DFT results

MACE-MPA-0 (machine-learned potential) predicts that ordered Ge0.625Si0.375 (space group Pmm2, No. 25) (+0.75% uniaxial strain along [100]) has a cell volume per atom of 22.1 Å^3/atom.
GFN1-xTB (tight binding) predicts that CSi3 (space group P3m1) has a cell volume per atom of 16.3 Å^3/atom.
LDA gives ordered Ga0.75Al0.25P (space group Cm, No. 8) a cell volume per atom of 19.8 Å^3/atom.
GGA-PBEsol gives In3AlB2N6 (space group Cm, No. 8) a cell volume per atom of 11.5 Å^3/atom.